{"formula": "amorphous InGaZnO4 of low density (5.24 g/cm³)", "case": "O atom (bonded to 3 In and 1 Zn at 2.10 to 2.29 Å), defect-free, quenched sample 3", "xc": "r2SCAN", "remark": "such values missed their lab check; a learned potential made the glass", "nuclear quadrupole coupling constant C_Q of ¹⁷O [MHz]": 1.14, "EFG tensor asymmetry": 0.60}